At the DFT-PBEsol level, GeBiTe3 in C2/m, No. 12 shows a calculated band gap of 0.00 eV.